Computed values

A Fᵢ center in alpha-GaN (charge 0, spin 1/2, about Cs symmetry, nucleus: Ga with 1 F at 1.87 Å and 3 N at 1.90 to 1.92 Å, 3.03 Å from the atom with the most spin) was studied in HSE06 (remark: this charge is never the stable one; the isotropic part lacks core polarization), where its ⁶⁹Ga A-tensor eigenvalue of least magnitude equals -4.95 MHz, its middle principal value of A(⁶⁹Ga) by magnitude equals -5.51 MHz and its largest-magnitude principal value of the ⁶⁹Ga hyperfine tensor equals -5.77 MHz. A Cᵢ center in zinc-blende GaAs [F-43m, cubic] (charge +1, spin 1/2, about C2v symmetry, nucleus: Ga with 4 As at 2.43 to 2.46 Å, 3.47 Å from the atom with the most spin, mean of 4 alike) was studied in HSE06 (remark: the isotropic part lacks core polarization), where its ⁶⁹Ga A-tensor eigenvalue of least magnitude equals 106 MHz, its middle principal value of A(⁶⁹Ga) by magnitude equals 106 MHz and its largest-magnitude principal value of the ⁶⁹Ga hyperfine tensor equals 133 MHz. The (Oᵢ–Oᵢ) defect complex in beta-Ga₂O₃ [C2/m, monoclinic] (charge -1, spin 1/2, about Ci symmetry, nucleus: Ga with 6 O at 1.94 to 2.11 Å, 4.26 Å from the atom with the most spin, mean of 2 alike) was studied in HSE06 (remark: this charge is never the stable one; the isotropic part lacks core polarization), where its ⁶⁹Ga A-tensor eigenvalue of least magnitude equals 2.66 MHz, its middle principal value of A(⁶⁹Ga) by magnitude equals 2.71 MHz and its largest-magnitude principal value of the ⁶⁹Ga hyperfine tensor equals 6.72 MHz. The (Si_Ga–Zn_Ga) defect complex in InGaZnO₄ [P2/m, monoclinic] (Ga and Zn ordered in rows, charge +1, spin 1/2, about C1 symmetry, nucleus: Ga with 5 O at 1.85 to 2.14 Å, 1.94 Å from the atom with the most spin) was studied in HSE06 (remark: the isotropic part lacks core polarization), where its ⁶⁹Ga A-tensor eigenvalue of least magnitude equals -69.2 MHz, its middle principal value of A(⁶⁹Ga) by magnitude equals -71.1 MHz and its largest-magnitude principal value of the ⁶⁹Ga hyperfine tensor equals -73.2 MHz.